r²SCAN+rVV10 gives the reaction C4H7O* → C3H7* + CO* at a full inhibitor layer of butanal (bound by butanal → C4H7O* + ½ H2; 6.1 per nm²) on pristine Co(0001) (1.47 nm² cell) a C-C distance at the transition state, for a bond that the reaction breaks of 2.11 Å, a lower bound on the imaginary frequency of the transition state of 278 cm⁻¹ and a zero-point vibrational energy correction to the reaction barrier of -0.08 eV.